Simulation summary

SiO<sub>2</sub> (amorphous, surface OH: 4.1 nm⁻²), band of the antisymmetric deformation of SiH3 bonded to O (2 modes per cell) at the reacting site after the step O-H* + SiH3(NiPr2) → O-SiH3* + HNiPr2, slab model with a cell area of 1.5 nm² by DFT-PBEsol (remark: not checked against measurements; one small patch, and a learned potential made the glass; the product may have lower forms) -> integrated IR absorption intensity per cell, polarised along the surface normal 38 km/mol